Computed values

- t-HfO2, +0.8% strain applied along the [110] axis: HSE06 average lateral strain -0.146 %
- La4FeCuCo2Ge8 in Cm, under 2.5 GPa: HSE06 average DOS within approximately ±0.4 eV of the Fermi level 0.300 states/eV per atom